HfSi2N4 (P2_1/c, no. 14) by r²SCAN -> magnetic moment per atom 0.00 μB per atom
V2Ti5N8 (I4/mmm, no. 139) by r²SCAN -> magnetic moment per atom 0.00 μB per atom
Ga7C (P21/c) by r²SCAN -> magnetic moment per atom 0.00 μB per atom
Y3O4 (P21/c) by r²SCAN -> magnetic moment per atom 0.00 μB per atom
Sc5Si2 (C2/m) by r²SCAN -> magnetic moment per atom 0.00 μB per atom
ZnPtO2 (Pc) by r²SCAN -> magnetic moment per atom 0.00 μB per atom
ZnSi2O5 (P2_1/c, no. 14) by r2SCAN+rVV10 -> magnetic moment per atom 0.00 μB per atom
Ge3MoSe6 (P-1) by r2SCAN+rVV10 -> magnetic moment per atom 0.00 μB per atom
Mg15CaSi8 (R3m, no. 160) by r²SCAN -> magnetic moment per atom 0.00 μB per atom
Bi2Ag2O3 (P2_1/c, no. 14) by r2SCAN+rVV10 -> magnetic moment per atom 0.00 μB per atom
CoMn3Ti2 (R-3m, no. 166) by r²SCAN -> magnetic moment per atom 1.22 μB per atom
FeN (Fm-3m) by r²SCAN -> magnetic moment per atom 0.00 μB per atom
Cu2ZnMn3O8 (P4332) by HSE06+D3 -> magnetic moment per atom 0.64 μB per atom
CoY4Si2 (P-3, no. 147) by r²SCAN (remark: the magnetic order is undecided) -> magnetic moment per atom 0.00 μB per atom
Al2ZnSiN4 (I-4, no. 82) by r²SCAN -> magnetic moment per atom 0.00 μB per atom
Cu3BiFr2F11 (Cm, no. 8) by r2SCAN+U (remark: the magnetic order is undecided) -> magnetic moment per atom 0.00 μB per atom
GeAs2Se5 (P2, no. 3) by r2SCAN+rVV10 -> magnetic moment per atom 0.00 μB per atom
NiSi2O5 (Pbcm, no. 57) by r2SCAN+U -> magnetic moment per atom 0.00 μB per atom
Ga2Au (Fm-3m, no. 225) by r²SCAN -> magnetic moment per atom 0.00 μB per atom
Ba3CS (C2/m, no. 12) by r²SCAN -> magnetic moment per atom 0.02 μB per atom
Au3CuTe4 (P-43m, no. 215) by r2SCAN+rVV10 -> magnetic moment per atom 0.00 μB per atom
Pd6NiTiTe (I4/mmm, no. 139) by r²SCAN (remark: the magnetic order is undecided) -> magnetic moment per atom 0.15 μB per atom
AuSbTe3 (P1, no. 1) by r2SCAN+rVV10 -> magnetic moment per atom 0.00 μB per atom
Bi3NbO5 (Pc) by r2SCAN+rVV10 -> magnetic moment per atom 0.00 μB per atom